{"compound": "ScHf2ZrOs4", "space_group": "I4/mmm", "system": "(112) surface", "method": "DFT (r2SCAN)", "work function [eV]": 3.31}
{"compound": "LuCu2Zn2P3 (lutetium copper zinc phosphide)", "space_group": "R-3m", "system": "(10-17) face", "method": "DFT (r2SCAN)", "work function [eV]": 4.70}